Calculated properties

Q: What does r²SCAN give for CaLuS2 (R-3m)?
A: The density is 5.557 g/cm³, the mean distance to the nearest neighbour is 2.730 Å, the lattice constant a is 3.871 Å, the lattice constant c is 19.29 Å and the mean distance from the Lu site to its 6 nearest neighbours is 2.706 Å.

Q: What does r²SCAN give for In2Cu2Sr (I4/mmm)?
A: The density is 6.697 g/cm³, the mean distance to the nearest neighbour is 2.747 Å, the lattice constant a is 4.437 Å, the lattice constant c is 11.19 Å and the mean distance from the Cu site to its 5 nearest neighbours is 2.665 Å.

Task: estimate the r2SCAN+D3(BJ) result for Ag2HOCl (P4mm).
Answer: density 6.031 g/cm³, mean distance to the nearest neighbour 1.885 Å, lattice constant a 4.624 Å, lattice constant c 3.454 Å and mean distance from the Ag site to its 2 nearest neighbours 2.351 Å

Q: What does r²SCAN give for Y3TaSe7 (Cmcm)?
A: The density is 5.674 g/cm³, the mean distance to the nearest neighbour is 2.672 Å, the lattice constant a is 9.264 Å, the lattice constant b is 13.23 Å, the lattice constant c is 9.555 Å and the mean distance from the Se site to its first shell of neighbours is 2.744 Å.